Simulation summary

When the reactant complex of the gas-phase reaction Mo(MeCp)(CO)2(NO) + C6H5OH → Mo(OC6H5)(CO)2(NO) + MeCpH (singlet; second reactant: a molecular model of a phenolic hydroxyl; surface modeled: an oxidised carbon mask, or a resist; MeCpH: 1-methylcyclopentadiene) is calculated with ωB97X-D3(BJ), the entropy difference ΔS vs. free reactants (298 K, 1 bar) is -183.0 J/(mol K) and the sum of Hirshfeld charges on the atoms of the first reactant is 0.00 e.
We ran ωB97X-D3(BJ) on the reactant complex of the gas-phase abstraction SnCl2 + H → SnCl + HCl (doublet) and found that its entropy difference ΔS vs. free reactants (298 K, 1 bar) is -97.7 J/(mol K), its length of the additional Sn-H bond between the two reactants is 1.73 Å, its Mayer bond order (MBO) of the additional Sn–H bond linking the reactants is 0.89, its sum of Hirshfeld charges on the atoms of the first reactant is 0.05 e and its summed atomic spin populations Σρ_spin of the reactant 1 fragment is 0.86.
When the reactant complex of the gas-phase abstraction In(CH3)3 + CH3 → In(CH2)(CH3)2 + CH4 (doublet) is calculated with ωB97X-D3(BJ), the entropy difference ΔS vs. free reactants (298 K, 1 bar) is -118.8 J/(mol K), the length of the additional In-C bond between the two reactants is 2.76 Å, the Mayer bond order (MBO) of the additional In–C bond linking the reactants is 0.26, the sum of Hirshfeld charges on the atoms of the first reactant is -0.13 e and the summed atomic spin populations Σρ_spin of the reactant 1 fragment is 0.14.
We ran ωB97X-D3(BJ) on the reactant complex (RC) of the protolysis HfI4(g) + CH3OH(g) → Hf(CH3O)I3(g) + HI(g) (total electron spin 0) and found that its entropy difference ΔS vs. free reactants (298 K, 1 bar) is -137.5 J/(mol K) and its sum of Hirshfeld charges on the atoms of the first reactant is -0.21 e.